Compound  Space group  Functional  Result
KZn₄As₃  #166  DFT-HSE06  computed minimum vertical gap between the valence and conduction bands 0.69 eV
LaVOTe2  C2/m  DFT-r2SCAN  enthalpy of formation -1.88 eV atom⁻¹